We ran r2SCAN on cubic Sc2RuPd (space group Fm-3m, No. 225) and found that its formation energy is -0.8 eV per atom.
We ran r2SCAN on tetragonal SrPdRuGe2 (space group I-4m2, No. 119) and found that its formation energy is -0.7 eV per atom.
We ran PET-OMat-S (machine-learned potential) on orthorhombic TaTiMn (space group Imma, No. 74) and found that its formation energy is -0.2 eV per atom.
We ran r2SCAN+rVV10 on In2Ga2PSb3 (space group R3m) (remark: doubtful: it includes the strain energy of another functional's geometry) and found that its formation energy is -0.2 eV per atom.
When monoclinic AgHg2GaSeS3 (space group Cm, No. 8) is calculated with HSE06, the formation energy is -0.4 eV per atom.
We ran LDA on trigonal Sr2CdO3 (space group P-3m1, No. 164) (remark: doubtful: it includes the strain energy of another functional's geometry) and found that its formation energy is -2.4 eV per atom.
We ran LDA on trigonal SbB3P2As2 (space group P3m1, No. 156) and found that its formation energy is -0.1 eV per atom.
We ran MACE-MPA-0 (machine-learned potential) on V2CrMoPt8 (space group Fmmm) (remark: not the ground state) and found that its formation energy is -0.4 eV per atom.